First-principles data

LDA on r2SCAN+rVV10 geometries predicts that a free-standing (-111) slab of monoclinic (P21/c) ZrO2 with 5 cation layers (surface oxygen replaced by fluorine (2 F per O), 1 O exchanged per side per 44 Å²) (remark: not checked against measurements) has a surface energy (mean of both faces, relative to the crystal and free HF and H2O at 0 K) of 0.39 J/m², an energy relative to the bulk monoclinic (P21/c) phase and free HF and H2O at 0 K of 108.2 meV per cation, an energy change from the bare film (per O replaced by 2 F, taking up HF and giving off H2O, negative if favorable) of -2.501 eV and a magnitude of the difference between its faces' vacuum levels of 0.00 eV.

LDA on r2SCAN+rVV10 geometries gives an unsupported 4-cation-layer (011) slab cleaved from ferroelectric o-HfO2 (Pca21) (polarization along c, 1 F⁻ adsorbed on the positive surface and 1 O replaced by F on the negative surface per 37 Å² cell) (remark: not checked against measurements) a surface energy (mean of both faces, relative to the crystal and free HF and H2O at 0 K) of 1.04 J/m², an energy relative to the bulk monoclinic (P21/c) phase and free HF and H2O at 0 K of 651.7 meV per cation, an energy of the crystal that it was cut from relative to the bulk monoclinic (P21/c) phase of 48.6 meV per cation, an energy change from the bare film (per pair of charges put on the faces, taking up HF and giving off H2O, negative if favorable) of -4.437 eV and a vacuum level at the polarization's positive face minus that at its negative face of 1.74 eV.

one-shot HSE06 on r2SCAN+rVV10 orbitals and geometries gives an unsupported 6-cation-layer (011) slab cleaved from ferroelectric o-Hf0.5Zr0.5O2 (Pca21) (P ∥ c, alternating Hf/Zr planes, 3 H2O(ads) per face and 1 H⁺ moved (P+ face → P− face) per 37 Å²) (remark: not checked against measurements) a surface energy (mean of both faces, relative to the crystal and free H2O at 0 K) of -0.08 J/m², an energy relative to the bulk monoclinic (P21/c) phase and free H2O at 0 K of 36.1 meV per cation, an energy of the crystal that it was cut from relative to the bulk monoclinic (P21/c) phase of 66.1 meV per cation and an energy change from the bare film (per cell, taking up H2O, negative if favorable) of -8.453 eV.

HSE06 on r2SCAN+rVV10 geometries predicts that a free-standing (111) film of 3 cation layers cut from cubic (fluorite, Fm-3m) CeO2 (bare) (remark: not checked against measurements) has a surface energy (mean of both faces) of 0.81 J/m², an energy relative to the bulk cubic (fluorite, Fm-3m) phase of 431.3 meV per cation and a magnitude of the difference between its faces' vacuum levels of 0.01 eV.

r2SCAN+rVV10//rev-vdW-DF2 gives the (111) facet of RhSi (Pnma, orthorhombic) (outer planes as cut: Rh/Rh/Si/Rh at depths of 0.0/0.2/1.1/1.2 Å, axes: 5.6 × 3.1 × 6.4 Å) (remark: not checked against measurements) a surface energy (at mid-range chemical potentials) of 2.40 J/m².

rev-vdW-DF2 gives the (201) facet of PtSi (Pnma, orthorhombic) (outer planes as cut: Si/Pt/PtSi/PtSi at depths of 0.0/0.3/0.6/1.7 Å, axes: 5.7 × 3.6 × 6.0 Å) (remark: not checked against measurements) a surface energy of 1.79 J/m².

one-shot HSE06 on r2SCAN+rVV10 orbitals and geometries gives a free-standing wurtzite (P6_3mc) AlN(11-20) slab with 10 cation layers (H2O adsorbed on both faces, 4 per 27 Å² on each) (remark: the same calculation in r2SCAN+rVV10 missed its lab check) a surface energy (mean of both faces, relative to the crystal and free H2O at 0 K) of -2.02 J/m² and an energy change from the bare film (per H2O taken up, negative if favorable) of -1.865 eV.

PBEsol on r2SCAN+rVV10 geometries gives a free-standing rutile (P42/mnm) SnO2(100) slab with 6 cation layers (double-sided adsorption, 2 HF per side per (2×1) cell of 30 Å²) (remark: not checked against measurements) a surface energy (mean of both faces, relative to the crystal and free HF at 0 K) of -0.56 J/m², an energy relative to the bulk rutile (P42/mnm) phase and free HF at 0 K of -175.4 meV per cation and an energy change from the bare film (per HF taken up, negative if favorable) of -1.728 eV.

GGA-PBEsol gives the (310) surface of MoSi2 (C11b structure, unreconstructed, vicinal to (110)) (remark: not checked against measurements) a surface energy of 2.79 J/m².

r2SCAN+rVV10 gives a free-standing (0001) film of 8 cation layers cut from α (corundum, R-3c) Al2O3 (indexed on a 4.8 × 4.8 × 13.0 Å cell, with 1 H2O taken up on each face per 20 Å² cell) (remark: this method missed its lab check) a surface energy (mean of both faces, relative to the crystal and free H2O at 0 K) of 0.70 J/m² and an energy change from the bare film (per H2O taken up, negative if favorable) of -1.774 eV.

r2SCAN+rVV10 predicts that a suspended 8-cation-layer-thick TiO2 membrane cut parallel to the (100) plane of anatase (I41/amd) (double-sided adsorption, 10 H2O per side per (2×1) cell of 72 Å²) (remark: this method missed its lab check) has a surface energy (mean of both faces, relative to the crystal and free H2O at 0 K) of -1.01 J/m² and an energy change from the bare film (per H2O taken up, negative if favorable) of -0.887 eV.

PBEsol on r2SCAN+rVV10 geometries predicts that a free-standing wurtzite (P6_3mc) ZnO(10-10) slab with 6 cation layers (double-sided adsorption, 3 H2O per side per (2×1) cell of 34 Å²) (remark: the same calculation in r2SCAN+rVV10 missed its lab check) has a surface energy (mean of both faces, relative to the crystal and free H2O at 0 K) of -0.64 J/m² and an energy change from the bare film (per H2O taken up, negative if favorable) of -1.149 eV.

PBEsol on r2SCAN+rVV10 geometries predicts that a free-standing (0001) film of 2 cation layers cut from wurtzite (P63mc) GaN (2×2 cell, with 3 × (OH⁻ added on the positive face and H⁺ added on the negative face) per 35 Å² cell) (remark: not checked against measurements) has a surface energy (mean of both faces, relative to the crystal and free H2O at 0 K) of 0.17 J/m² and an energy relative to the bulk wurtzite (P63mc) phase and free H2O at 0 K of 95.2 meV per cation.

RPBE//rev-vdW-DF2 predicts that the (001) facet of Al3Zr (I4/mmm, tetragonal) (outer planes as cut: Al/Zr/Al2/Zr at depths of 0.0/0.1/2.2/4.2 Å, axes: 4.0 × 4.0 × 17.3 Å) (remark: not checked against measurements) has a surface energy (at mid-range chemical potentials) of 1.60 J/m².

one-shot HSE06 on r2SCAN+rVV10 orbitals and geometries predicts that a free-standing rutile (P42/mnm) GeO2(110) slab with 6 cation layers (nothing adsorbed on either face) (remark: not checked against measurements) has a surface energy (mean of both faces) of 1.06 J/m² and an energy relative to the bulk rutile (P42/mnm) phase of 196.7 meV per cation.

RPBE//rev-vdW-DF2 predicts that the (210) surface of PdAl (P213) (outer planes as cut: AlPd/Pd/Al/Al at depths of 0.0/0.2/0.3/0.4 Å) (remark: not checked against measurements) has a surface energy of 1.32 J/m².

optB88-vdW//rev-vdW-DF2 predicts that the (110) surface of CuAl2 (I4/mcm) (outer planes as cut: Cu2/Al/Al2/Al at depths of 0.0/0.8/2.1/3.5 Å, axes: 6.0 × 6.0 × 4.9 Å) (remark: not checked against measurements) has a surface energy (at mid-range chemical potentials) of 1.87 J/m².